Computed values

formula, space group, case, functional, remark, result
orthorhombic SnHf₂GeO₈, "Immm, No. 71", at a pressure of 2.5 GPa, PBEsol, -, maximum first-shell bond length around tin 2.095 Å; dilatation ΔV/V -1.153 %
TiVO4, P-421m, -, r2SCAN, -, density of states N(E) averaged over approximately EF ± 0.4 eV 0.351 states/eV per atom; spin polarization near the Fermi level 99.51 %; largest single-site spin moment (m_max) 0.805 μ_B
rhombohedral BiNaF₄, "R3̄m, No. 166", -, r²SCAN+D3(BJ), doubtful, harmonic average of the effective mass of holes over crystal directions 3.624 m0
monoclinic AgAuNi₂, "C2/m, No. 12", FM spin arrangement, PBE, -, mean atomic volume 15 Å³/atom
orthorhombic Gd₂CaOS₃, "Pnma, No. 62", -, PBE+U, -, total magnetic moment per atom 2.0 μB per atom
monoclinic ScYB₂N₄, "P2/m, No. 10", -, LDA, -, mean atomic volume 10 Å³/atom
orthorhombic Ti₂LaKO₆, "Amm2, No. 38", at the lattice parameters of KLaZr₂O₆, PBEsol, -, harmonic average of the effective mass of holes over crystal directions 1.429 m0
orthorhombic NiBaSTe, "Pmm2, No. 25", -, PBE, -, density of states N(E) averaged over approximately EF ± 0.2 eV 0.590 states/eV per atom
rhombohedral H₂ZrMoO₆, "R3̄, No. 148", -, RPBE, doubtful: it includes the strain energy of another functional's geometry, formation energy per atom -1.6 eV atom⁻¹
monoclinic Al₃Sc₂YN₆, "Cm, No. 8", -, PBEsol, -, mean atomic volume 10 Å³/atom
rhombohedral Sb, -, shear strain of +4.5% between the [0001] and [11̄00] directions, PET-OMat-S (machine-learned potential), -, energy relative to the unstrained structure 4.597 meV per atom; τ 1.002 GPa
monoclinic Sn₂NiCu₃Ag₂, "Pm, No. 6", -, PBEsol, -, density of states N(E) averaged over approximately EF ± 0.2 eV 0.351 states/eV per atom
cubic InScSn₂, "Fm3̄m, No. 225", -, PBE, doubtful, ⟨vF⟩ 5.093 10⁵ m/s
MgZnO2, P3m1, "+1.6% biaxial strain in the (0001) plane, other dimensions held", rigid-ion Morse (force field), -, energy relative to the unstrained structure 5.714 meV per atom; average in-plane stress (tensile positive) 4.658 GPa
ScCl3, -, sheet, PBE, -, average nearest-neighbor distance ⟨dNN⟩ 2.507 Å; separation of the outermost nuclei along the surface normal 2.862 Å; unit-cell edge length a 6.481 Å; mean bond length between the Sc site and its 6 nearest neighbours 2.507 Å
wurtzite InN, "P6₃mc, No. 186", -, PET-OMat-S (machine-learned potential), -, lowest optical phonon frequency at Γ (imaginary shown as negative) 87.31 cm⁻¹